Calculated properties

Task: estimate the r2SCAN+rVV10 result for (Li, V)-codoped w-AlN with Li on 8.33% and V on 8.33% of cation sites (stress-free, one quasi-random Al40Li4V4N48 cell).
Answer: ū (cell-averaged internal parameter) 0.3882